DFT results

We ran r2SCAN on monoclinic ordered Hf₀.₂₅Zr₀.₇₅SnS₄ (space group P2/m, no. 10) and found that its mean separation ⟨d⟩ between zirconium and its 6 closest neighbors is 2.585 Å and its mean separation ⟨d⟩ between hafnium and its 6 closest neighbors is 2.557 Å.

When TiHfZrNbO8 (space group Pmmm) is calculated with PBEsol, the mean separation ⟨d⟩ between zirconium and its 6 closest neighbors is 2.056 Å.